reaction SiHCl3* → SiCl3* + H* on Ni/Si-terminated NiSi(111) with 1.9 dmap (1-dimethylamino-2-propoxide) per nm² preadsorbed, 1.54 nm² cell, dmap: 1-dimethylamino-2-propoxide; RPBE//rev-vdW-DF2 (remark: the layer has a lower arrangement that the search missed; the barrier may be too low, as DFT didn't follow the whole path; the reactant is unbound in this method, so this means little); ETS − EIS, with the adsorbed reactant as initial state 1.08 eV
reaction ScCp3* → ScCp2* + (Cp)* on Al/Sc-terminated Al3Sc(111) precovered with 6.9 CH3 per nm², surface cell area 2.03 nm²; optB88-vdW//rev-vdW-DF2 (remark: the same calculation in rev-vdW-DF2 missed its lab check on clean surfaces' barriers; the surface itself rearranges; the layer rearranges into a higher form than its reference, and a lower one may exist; only an estimate, as no saddle converged); ETS − EIS, with the adsorbed reactant as initial state 0.70 eV
the reaction Si2Cl6* → 2 SiCl3* on Mo/Si-terminated tetragonal MoSi2(110); r²SCAN+rVV10//rev-vdW-DF2 (remark: the same calculation in rev-vdW-DF2 missed its lab check; the barrier may be too low, as DFT didn't follow the whole path; it probably has a faster way to split); ETS − EIS, with the adsorbed reactant as initial state 0.37 eV; saddle-point energy with respect to the gaseous reactant -1.60 eV
CH2CH* → CH2* + CH* on the Sc/Si-terminated ScSi(010) surface (lattice parameters c < a < b); optB88-vdW//rev-vdW-DF2 (remark: the same calculation in rev-vdW-DF2 missed its lab check); ETS − EIS, with the adsorbed reactant as initial state 1.68 eV
C2H5* dissociation to CH3* + CH2* on NiAl(100)-Al; rev-vdW-DF2 (remark: this method missed its lab check); ETS − EIS, with the adsorbed reactant as initial state 1.72 eV
dissociation of adsorbed N2H4 into adsorbed NH2NH and H on O-precovered Ru(0001) (5.9 O atoms per nm²), surface cell area 1.02 nm²; rev-vdW-DF2 (remark: this method missed its lab check on clean surfaces' barriers); ETS − EIS, with the adsorbed reactant as initial state 1.07 eV; Ea of the reverse step, with the products adsorbed apart as the reference 1.30 eV; transition-state energy relative to that on the clean surface, both referenced to the gas phase 0.08 eV
Al(CH3)F* → Al(CH3)* + F* on Pt(111); r²SCAN+rVV10//rev-vdW-DF2 (remark: the same calculation in rev-vdW-DF2 missed its lab check; a bond is so stretched that an adsorbate may be little more than its pieces); ETS − EIS, with the adsorbed reactant as initial state 2.13 eV
the reaction SiH3Cl* → SiH2Cl* + H* on Si-terminated NiSi2(111) precovered with 5.2 CH2CHCH2 per nm², 1.15 nm² cell; r²SCAN+rVV10//rev-vdW-DF2 (remark: the same calculation in rev-vdW-DF2 missed its lab check on clean surfaces' barriers; the surface itself rearranges; the layer has a lower arrangement that the search missed; the layer rearranges into a higher form than its reference, and a lower one may exist; the search may have missed a lower arrangement of the layer); ETS − EIS, with the adsorbed reactant as initial state 1.25 eV; Ea of the reverse step, with the products adsorbed apart as the reference 2.25 eV